The reaction Si-CH3 + H2 → Si-H + CH4 of one molecule with one Si-CH3 bond in Si$_{27}$C$_{18}$O$_{45}$H$_{54}$ model of porous organosilicate glass (SiCOH) with two methyls for every three silicon atoms (one site picked for a low-lying TS, d(Si–C) = 1.84 Å, attacked Si bound to 3 O + 1 C, leaving C to 3 H + 1 Si, ∠Si–C–X = 110°, 111°, 111°) was studied in rev-vdW-DF2 on r2SCAN+rVV10 geometries (remark: not checked against measurements; the glass is a bond-switching model), where its relative energy ΔE of the reactant complex (free gas + empty glass = 0) equals -0.08 eV.